First-principles data

* H interstitial close to the Si(111)/SiO<sub>2</sub> interface, z = 1.2 Å into a-SiO<sub>2</sub> (z = 0 at interface 2), nearest bonded atoms 1 O at q = +1 and 1 Si at q = -1: r2SCAN (remark: one site in one model; the same calculation in HSE06 missed its lab check) E(+1/0) − E<sub>V</sub>, with E<sub>V</sub> of Si 0.37 eV, E(+1/-1) − E<sub>V</sub>, with E<sub>V</sub> of Si 0.44 eV, E(0/-1) − E<sub>V</sub>, with E<sub>V</sub> of Si 0.52 eV